Simulation summary

nitrogen substituting for oxygen in amorphous InGaZnO4 with a low density of 5.53 g/cm³, mean over sites, Fermi level at the conduction band minimum, against ½N2 and ½O2 by HISS (remark: a learned potential made the glass; not checked against measurements, and a related check on crystals missed) → formation energy (charge +1) 6.12 eV, formation energy (charge -1) 3.64 eV
Ru(CH3CH)Cp(CO)2 adsorbed on Ru(10-15) by r2SCAN+rVV10//rev-vdW-DF2 (remark: the same calculation in rev-vdW-DF2 missed its lab check; some starts fell apart, so it may be short-lived) → formation energy (against Ru(s), CH4(g), H2O(g) and H2(g)) 8.61 eV
Mo((CH3)3CN)2Cl adsorbed on Mo(110) by r2SCAN+rVV10//rev-vdW-DF2 (remark: the same calculation in rev-vdW-DF2 missed its lab check; some starts fell apart, so it may be short-lived) → formation energy (against Mo(s), CH4(g), NH3(g), HCl(g) and H2(g)) 2.22 eV
Rh(cyclo[CCHCHCHCH])(CO)2 adsorbed on Rh(111) precovered with 5.7 CO per nm², A = 1.57 nm² by optB88-vdW//rev-vdW-DF2 (remark: the same calculation in rev-vdW-DF2 missed its lab check on clean surfaces) → formation energy (against Rh(s), CH4(g), H2O(g) and H2(g)) 6.68 eV